DFT results

Ta-for-Ti substitution at the coherent TiSi2(C54)(001)/O-terminated SiO2(α-quartz)(0001) interface, one solute atom per 0.59 nm², matched at 1:1 surface cells, rotated by 0.1°, SiO2 strained by -2.9% and -3.4%, with a the shortest axis and c the longest
functional: DFT-PBEsol
remark: not checked against measurements; an idealized interface, with no sites tried inside the SiO2
segregation energy from a substitutional site in bulk TiSi2 (negative if bound) (most stable site): 0.13 eV